First-principles data

r²SCAN gives MgF2 in P42/mnm (rutile structure, shear on the (010) plane in the [001] direction, remaining stresses relaxed to zero) a shortest Mg-F distance (among the unstrained crystal's neighbours, at the highest stress) of 1.89 Å and a longest Mg-F distance (among the unstrained crystal's neighbours, at the highest stress) of 2.12 Å.